Computed values

| Formula | Space group | Method | Remark | net magnetization [Bohr magnetons per atom] |
|---|---|---|---|---|
| TiGa₃ | #221 | DFT-r2SCAN | - | 0.00 |
| Ba₂₄Ir(BO₃)₈P₇ | #164 | DFT-r2SCAN | - | 0.00 |
| Y₃ScO₄(O₂)₂ | #12 | r2SCAN+rVV10 | - | 0.00 |
| Ta₃₅MoN₁₈ | #8 | DFT-r2SCAN | - | 0.00 |
| Ti₄Ge₄BiSb₃ | #129 | DFT-r2SCAN | - | 0.00 |
| ZnGaPS | #160 | HSE06+D3 | - | 0.00 |
| KTaMoO6 | Cc | DFT-HSE06 | - | 0.00 |
| RaSmCdPSe₂ | #63 | r2SCAN+rVV10 | 4f moments left out | 0.00 |
| PtTl | #191 | r2SCAN-L | - | 0.00 |
| Ti₁₆B₃₁C | #187 | DFT-r2SCAN | - | 0.00 |
| CuZn₂NiS₄ | #121 | DFT-r2SCAN | - | 0.00 |
| ZnGeP₂ | #115 | r2SCAN+rVV10 | - | 0.00 |